Simulation summary

Formula  Space group  System  Functional  Remark  Result
beta-Si3N4  P63/m  interstitial Ti  HSE06  a lower state may be missing; this method missed its lab check on levels  full width at half maximum of the emission band at 300 K for electron capture at charge +2 0.53 eV
zincblende gallium antimonide  F-43m  Ta interstitial  DD-RSH-CAM  an unsure finite-size correction; a lower state may be missing; this method missed its lab check on levels  full width at half maximum of the emission band at 300 K for electron capture at charge +2 0.18 eV
zincblende GeSi  -  Si-site Li  DD-RSH-CAM  -  full width at half maximum of the emission band at 300 K for electron capture at charge 0 0.19 eV
orthorhombic yttrium fluoride  Pnma  Y-site Ge  HSE06  this method missed its lab check on levels  emission FWHM at 300 K for hole capture in charge state -2 0.82 eV
rhombohedral barium titanate  -  Ti-site Sr  DD-RSH-CAM  may be too deep  full width at half maximum of the emission band at 300 K for electron capture at charge -1 0.72 eV
cubic BAs  F-43m  C on B's site  HSE06  this method missed its lab check on levels  emission FWHM at 300 K for hole capture in charge state 0 0.21 eV
cubic boron nitride  -  B-site Sb  DD-RSH-CAM  -  emission FWHM at 300 K for hole capture in charge state +1 0.79 eV
c-boron phosphide  -  B-site Cu  DD-RSH-CAM  this method missed its lab check on levels  full width at half maximum of the emission band at 300 K for electron capture at charge 0 0.26 eV
cubic Sc2O3  Ia-3  Cu on Sc's site, on the 8a site with 6 O neighbours at a mean 2.12 Å  HSE06  this method missed its lab check on levels  emission FWHM at 300 K for hole capture in charge state -2 0.80 eV
GaAl7N8  Cm  Ta on Ga's site, an ordered alloy  DD-RSH-CAM  -  emission FWHM at 300 K for hole capture in charge state +1 0.65 eV
ScAl7N8  Cm  Al-site Zr, ordered alloy, Wyckoff position 2a, coordinated by 4 N at an average distance of 1.91 Å  HSE06  this method missed its lab check on levels  emission FWHM at 300 K for hole capture in charge state 0 0.62 eV
cubic SrTiO3  Pm-3m  Ru on Ti's site  DD-RSH-CAM  -  emission FWHM at 300 K for hole capture in charge state 0 0.70 eV
3C-SiC  F-43m  Ag on Si's site  HSE06  -  emission FWHM at 300 K for hole capture in charge state -1 0.37 eV
C  Fd-3m  H on C's site  HSE06  this method missed its lab check on levels  full width at half maximum of the emission band at 300 K for electron capture at charge 0 0.28 eV
tetragonal magnesium fluoride  -  Mg-site Ge  DD-RSH-CAM  -  emission FWHM at 300 K for hole capture in charge state -1 0.90 eV
wurtzite aluminum nitride  -  Al-site Fe  DD-RSH-CAM  this method missed its lab check on levels  emission FWHM at 300 K for hole capture in charge state -1 0.65 eV